DFT results

| Formula | Space group | System | Theory | Remark | Result |
|---|---|---|---|---|---|
| PdCaO3 | P21/m, No. 11 | - | r2SCAN | - | calculated band gap 0.76 eV |
| CuSi2O5 | P2/m, No. 10 | - | r2SCAN+U+rVV10 | the magnetic order is undecided | largest atomic moment 0.75 μB; magnetisation 0.13 T; lead of parallel spins over the best other order 0.0 meV per magnetic atom |
| Sc4SeS4 | I4/m | - | r2SCAN | - | bulk modulus 83 GPa |
| Ca9As2S6 | Pnma | - | HSE06 | - | calculated band gap 1.47 eV |
| AlRh2Na | Fm-3m, No. 225 | - | r2SCAN | - | formation energy -0.25 eV/atom |
| Ba2Mo2O5HF7 | P1, No. 1 | - | HSE06 | - | calculated least direct gap 5.26 eV; calculated band gap with spin-orbit coupling 5.16 eV |
| W6SrO12 | R-3, No. 148 | - | r2SCAN | - | net magnetic moment 0.00 μB/atom |
| Au2Pt3Mg3B | P-62m, No. 189 | - | revTPSS | - | volume 15.1 Å³/atom |
| Sm4RhSn4 | C2/m | (20-1) surface | r2SCAN | - | work function 2.88 eV |
| Th2YCN2(01-12) slab | P-3m1, No. 164 | - | the study of adsorption in HSE06+D4 (starting from r2SCAN's structures) | - | adsorption energy of H by HSE06+D4 -0.65 eV; adsorption energy of N by HSE06+D4 -1.77 eV; adsorption energy of H less that of N by HSE06+D4 1.12 eV |
| PbPt3Sb2(130) slab | Cmcm, No. 63 | - | r2SCAN | - | surface energy 0.64 J/m2 |
| TiWCo2Ge2 | I-42d | (110) surface | r2SCAN | on (110), with the saddle 0.95 eV below the gas | barrier to splitting gaseous NH3 in r2SCAN 0.00 eV |
| NiIn3 | I4/mmm | (105) surface, no spin | RPBE | - | surface energy 0.49 J/m2 |
| Sn2ZrTe4 | Pbam, No. 55 | - | r2SCAN+rVV10 | - | bulk modulus 19 GPa |
| MnSiTe3 | R-3, No. 148 | - | r2SCAN | - | density 5.23 g/cm³; energy above competing phases 5 meV/atom; cohesive energy 3.24 eV/atom; states at Fermi level 0.43 per eV per atom |
| LaTi3TaN5 | Pmmn | (001) surface | r2SCAN | - | surface energy 1.09 J/m2 |